| Compound | Case | Theory | Remark | Initial-state Ga 1s core-level binding energy shift relative to the Ga average in the defect-free film [eV] | Initial-state ΔBE(Ga 1s) vs. the same atom without the defect [eV] |
|---|---|---|---|---|---|
| amorphous oxide of Ga and Zn in the atomic ratio 5:1 | Ga atom (neighbours O at 1.85, 1.88, 1.90 and 1.94 Å; nearest metal Ga at 2.87 Å; 3.09 Å from the defect) at interstitial H (charge +1; as a hydroxyl; nearest metals Ga at 2.4 Å, Zn at 2.5 Å, Ga at 3.0 Å, Ga at 3.1 Å and Ga at 3.2 Å) | DFT (r2SCAN) | not checked against measurements; a learned potential made the glass; without the cell's charged background, about 0.2 eV higher per unit of positive charge; with the core hole its sign may differ | 0.42 | 0.58 |
| amorphous Ga2O3 | Ga atom (bonded to 5 O; 2.62 Å from the defect) at interstitial H (charge +1; as a hydroxyl; nearest metals Ga at 2.5 Å, Ga at 2.5 Å, Ga at 2.6 Å, Ga at 2.8 Å and Ga at 2.8 Å) | DFT (r2SCAN) | not checked against measurements; a learned potential made the glass; without the cell's charged background, about 0.2 eV higher per unit of positive charge; with the core hole its sign may differ | 0.24 | 0.22 |
| amorphous oxide of In and Ga in the atomic ratio 1:2 | Ga atom (bonded to 4 O; to 5 O without the defect; 3.70 Å from the defect) at interstitial H (charge +1; as a hydroxyl; nearest metals Ga at 2.4 Å, In at 2.6 Å, In at 2.7 Å, In at 2.9 Å and Ga at 3.1 Å) | DFT (r2SCAN) | not checked against measurements; a learned potential made the glass; without the cell's charged background, about 0.2 eV higher per unit of positive charge; with the core hole its sign may differ | 0.21 | 0.05 |
| amorphous Ga-Zn oxide (Ga:Zn = 1:1) | Ga atom (bonded to 4 O; 3.75 Å from the defect) at an O vacancy holding one H (charge -1; as H on metal; the missing O was bonded to 2 Ga and 1 Zn; nearest metals Ga at 1.8 Å, Ga at 1.8 Å, Zn at 2.4 Å, Zn at 3.0 Å and Zn at 3.3 Å) | DFT (r2SCAN) | not checked against measurements; a learned potential made the glass; metals trap two of the electrons; without the cell's charged background, about 0.2 eV higher per unit of positive charge; with the core hole its sign may differ | -0.36 | 0.04 |
| amorphous indium gallium zinc oxide with an atomic ratio of In:Ga:Zn = 1:4:1 | Ga atom (bonded to 4 O; 3.85 Å from the defect) at interstitial H (charge +1; as a hydroxyl; nearest metals Ga at 2.3 Å, Zn at 2.3 Å, Ga at 2.4 Å, Ga at 2.5 Å and In at 2.8 Å) | DFT (r2SCAN) | not checked against measurements; a learned potential made the glass; without the cell's charged background, about 0.2 eV higher per unit of positive charge; with the core hole its sign may differ | -0.10 | 0.11 |
| amorphous oxide of In and Ga in the atomic ratio 1:5 | Ga atom (bonded to 5 O; to 4 O without the defect; 3.82 Å from the defect) at an O vacancy (charge +2; the missing O was bonded to 3 Ga; nearest metals Ga at 1.6 Å, Ga at 2.4 Å, Ga at 3.1 Å, In at 3.3 Å and Ga at 3.6 Å) | DFT (r2SCAN) | not checked against measurements; a learned potential made the glass; includes a lasting rearrangement of the glass; without the cell's charged background, about 0.2 eV higher per unit of positive charge; with the core hole its sign may differ | -0.39 | -0.19 |
| amorphous indium gallium zinc oxide with an atomic ratio of In:Ga:Zn = 3:2:1 | Ga atom (bonded to 5 O; 3.10 Å from the defect) at an O vacancy holding two H (charge 0; as two H on metals; the missing O was bonded to 1 In, 1 Ga and 1 Zn; nearest metals Ga at 1.8 Å, Zn at 1.9 Å, In at 2.2 Å, Ga at 3.2 Å and Ga at 3.5 Å) | DFT (r2SCAN) | not checked against measurements; a learned potential made the glass; with the core hole its sign may differ | 0.06 | -0.01 |